Simulation summary

Zn/Hf co-substituted wurtzite AlN with cation-site fractions of 4.17% Zn and 4.17% Hf, stress-free, single Al₄₄Zn₂Hf₂N₄₈ special quasirandom structure, collective polarization reversal through the hexagonal-BN-like intermediate by r2SCAN+rVV10 (remark: this method missed its lab check; real films switch at far lower fields) → homogeneous-switching coercive field from the path's steepest slope, forward 28.0 MV/cm, Ec (intrinsic, max. path slope, backward) 27.8 MV/cm
all-amorphous Al₂O₃-on-SiO₂ stack, O atom (bonded to 3 Al at 1.77 to 1.88 Å; 2.3 Å from the defect's centre; 3.7 Å into the amorphous Al2O3 from the interface) at interstitial H (charge -1; 2.2 Å into the amorphous Al2O3 from the interface) in a stack by r2SCAN ΔSCF on HSE06 geometries (remark: atoms' shifts narrowly missed their lab check; one small model of the interface; includes a wider rearrangement of the stack) → ΔEB(O 1s) referenced to the average line position inside the a-Al₂O₃ layer without the defect -0.30 eV